1. V4Fe2NiPtSn4 (I-4), on the lattice of Nb4Fe2NiPtSn4: SCAN0 calculated smallest direct gap 1.927 eV